wurtzite GaN with 45.8% Sc on the cation sublattice, 0 GPa, Ga26Sc22N48 quasirandom supercell, single configuration | HSE06 (remark: not checked against measurements) | square of the thickness-mode electromechanical coupling factor k_t: 15.6 %
wurtzite Al0.67Sc0.33N with Mg on 4.17% of the cation sites and O on 4.17% of the anion sites, stress-free, one quasi-random Al30Sc16Mg2N46O2 cell | HSE06 (remark: the same calculation in r2SCAN+rVV10 missed its lab check) | square of the thickness-mode electromechanical coupling factor k_t: 27.1 %
(Ca, Ta)-codoped w-AlN with Ca on 16.7% and Ta on 8.33% of cation sites, 0 GPa, Al36Ca8Ta4N48 quasirandom supercell, single configuration | r2SCAN+rVV10 (remark: this method missed its lab check) | square of the thickness-mode electromechanical coupling factor k_t: 10.0 %
wurtzite GaN with Zn on 8.33% of the cation sites and Ti on 8.33% of the cation sites, stress-free, one quasi-random Ga40Zn4Ti4N48 cell | LDA (remark: not checked against measurements) | square of the thickness-mode electromechanical coupling factor k_t: 2.2 %
wurtzite GaN with 16.7% B on the cation sublattice, (0001) film, ε_xx = ε_yy = 0%, single SQS cell (Ga40B8N48) | LDA (remark: not checked against measurements; functionals disagree widely) | square of the thickness-mode electromechanical coupling factor k_t: 3.6 %
(Li, Sc)-codoped w-ZnO with Li on 25% and Sc on 25% of cation sites, 0 GPa, Zn24Li12Sc12O48 quasirandom supercell, single configuration | r2SCAN+rVV10 (remark: not checked against measurements) | square of the thickness-mode electromechanical coupling factor k_t: 44.3 %
wurtzite ZnO with 16.7% Mg on the cation sublattice, 0 GPa, Zn40Mg8O48 quasirandom supercell, single configuration | r2SCAN (remark: not checked against measurements) | square of the thickness-mode electromechanical coupling factor k_t: 9.5 %
wurtzite AlN with 16.7% B on the cation sublattice, (0001) film, ε_xx = ε_yy = +1%, single SQS cell (Al40B8N48) | r2SCAN+rVV10 (remark: this method missed its lab check) | square of the thickness-mode electromechanical coupling factor k_t: 6.3 %
(In, La)-codoped w-AlN with In on 8.33% and La on 8.33% of cation sites, 0 GPa, Al40In4La4N48 quasirandom supercell, single configuration | PBEsol (remark: the same calculation in r2SCAN+rVV10 missed its lab check) | square of the thickness-mode electromechanical coupling factor k_t: 6.7 %
(Mg, Ta)-codoped w-GaN with Mg on 8.33% and Ta on 4.17% of cation sites, 0 GPa, Ga42Mg4Ta2N48 quasirandom supercell, single configuration | PBEsol (remark: not checked against measurements) | square of the thickness-mode electromechanical coupling factor k_t: 2.3 %
wurtzite AlN with 25% Sc on the cation sublattice, 0 GPa, Al36Sc12N48 quasirandom supercell, single configuration | r2SCAN+rVV10 (remark: this method missed its lab check) | square of the thickness-mode electromechanical coupling factor k_t: 16.1 %
wurtzite AlN with Ga on 8.33% of the cation sites, stress-free, one quasi-random Al44Ga4N48 cell | r2SCAN (remark: the same calculation in r2SCAN+rVV10 missed its lab check) | square of the thickness-mode electromechanical coupling factor k_t: 5.6 %
wurtzite AlN with substitutional Mg (4.17% of cations) and substitutional O (4.17% of anions), 0 GPa, Al46Mg2N46O2 quasirandom supercell, single configuration | r2SCAN+rVV10 (remark: this method missed its lab check) | square of the thickness-mode electromechanical coupling factor k_t: 7.5 %
wurtzite GaN with Ca on 33.3% of the cation sites and Nb on 16.7% of the cation sites, stress-free, one quasi-random Ga24Ca16Nb8N48 cell | HSE06 (remark: not checked against measurements; functionals disagree widely) | square of the thickness-mode electromechanical coupling factor k_t: 0.1 %
wurtzite GaN with Sr on 25% of the cation sites and Ge on 25% of the cation sites, stress-free, one quasi-random Ga24Sr12Ge12N48 cell | r2SCAN+rVV10 (remark: not checked against measurements; the gap is narrow, which makes responses unsure) | square of the thickness-mode electromechanical coupling factor k_t: 2.6 %
(Sr, Sn)-codoped w-GaN with Sr on 12.5% and Sn on 12.5% of cation sites, 0 GPa, Ga36Sr6Sn6N48 quasirandom supercell, single configuration | r2SCAN (remark: not checked against measurements; the gap is narrow, which makes responses unsure) | square of the thickness-mode electromechanical coupling factor k_t: 1.6 %
(Ca, Ta)-codoped w-AlN with Ca on 4.17% and Ta on 2.08% of cation sites, 0 GPa, Al45Ca2TaN48 quasirandom supercell, single configuration | r2SCAN+rVV10 (remark: this method missed its lab check) | square of the thickness-mode electromechanical coupling factor k_t: 8.0 %
wurtzite GaN with 16.7% Y on the cation sublattice, (0001) film, ε_xx = ε_yy = +3%, single SQS cell (Ga40Y8N48) | LDA (remark: not checked against measurements) | square of the thickness-mode electromechanical coupling factor k_t: 11.3 %
wurtzite GaN with Gd on 33.3% of the cation sites, (0001) film at +2% biaxial strain, one quasi-random Ga32Gd16N48 cell | r2SCAN (remark: not checked against measurements) | square of the thickness-mode electromechanical coupling factor k_t: 10.1 %
wurtzite BeO with 16.7% Zn on the cation sublattice, 0 GPa, Be40Zn8O48 quasirandom supercell, single configuration | r2SCAN+rVV10 (remark: not checked against measurements) | square of the thickness-mode electromechanical coupling factor k_t: 0.8 %
wurtzite Al0.75Sc0.25N with 50% Ga on the cation sublattice, 0 GPa, Ga24Sc12Al12N48 quasirandom supercell, single configuration | HSE06 (remark: the same calculation in r2SCAN+rVV10 missed its lab check) | square of the thickness-mode electromechanical coupling factor k_t: 8.7 %
(Mg, Zr)-codoped w-AlN with Mg on 8.33% and Zr on 8.33% of cation sites, (0001) film, ε_xx = ε_yy = +3%, single SQS cell (Al40Mg4Zr4N48) | LDA (remark: the same calculation in r2SCAN+rVV10 missed its lab check) | square of the thickness-mode electromechanical coupling factor k_t: 29.5 %
wurtzite Ga0.75Sc0.25N with 8.33% La on the cation sublattice, 0 GPa, Ga32Sc12La4N48 quasirandom supercell, single configuration | PBEsol (remark: not checked against measurements) | square of the thickness-mode electromechanical coupling factor k_t: 10.6 %
In-doped wurtzite AlN (25% of cations replaced), dopants in full columns along [0001], Al36In12N48 periodic cell, no epitaxial constraint, relaxed lattice | PBEsol (remark: the same calculation in r2SCAN+rVV10 missed its lab check) | square of the thickness-mode electromechanical coupling factor k_t: 5.9 %
B-doped wurtzite AlN (25% of cations replaced), dopants in full columns along [0001], Al36B12N48 periodic cell, no epitaxial constraint, relaxed lattice | HSE06 (remark: the same calculation in r2SCAN+rVV10 missed its lab check) | square of the thickness-mode electromechanical coupling factor k_t: 5.1 %
wurtzite GaN with 8.33% Sc on the cation sublattice, (0001) film, ε_xx = ε_yy = -1%, single SQS cell (Ga44Sc4N48) | r2SCAN (remark: not checked against measurements) | square of the thickness-mode electromechanical coupling factor k_t: 1.6 %
wurtzite AlN with Zn on 8.33% of the cation sites and Zr on 8.33% of the cation sites, stress-free, one quasi-random Al40Zn4Zr4N48 cell | HSE06 (remark: the same calculation in r2SCAN+rVV10 missed its lab check) | square of the thickness-mode electromechanical coupling factor k_t: 8.7 %
(Li, Si)-codoped w-AlN with Li on 4.17% and Si on 8.33% of cation sites, 0 GPa, Al42Si4Li2N48 quasirandom supercell, single configuration | LDA (remark: the same calculation in r2SCAN+rVV10 missed its lab check) | square of the thickness-mode electromechanical coupling factor k_t: 7.9 %
wurtzite GaN with B on 4.17% of the cation sites, (0001) film at -2% biaxial strain, one quasi-random Ga46B2N48 cell | LDA (remark: not checked against measurements) | square of the thickness-mode electromechanical coupling factor k_t: 0.7 %
wurtzite Zn0.67Mg0.33O with uncompensated vacancies on 2.08% of the O sites, stress-free, one quasi-random Zn32Mg16O47 cell | r2SCAN+rVV10 (remark: not checked against measurements) | square of the thickness-mode electromechanical coupling factor k_t: 12.0 %
wurtzite GaN with In on 8.33% of the cation sites, (0001) film at -3% biaxial strain, one quasi-random Ga44In4N48 cell | r2SCAN+rVV10 (remark: not checked against measurements) | square of the thickness-mode electromechanical coupling factor k_t: 0.7 %
wurtzite ZnO with Li on 16.7% of the cation sites and Al on 16.7% of the cation sites, stress-free, one quasi-random Zn32Li8Al8O48 cell | HSE06 (remark: not checked against measurements) | square of the thickness-mode electromechanical coupling factor k_t: 7.9 %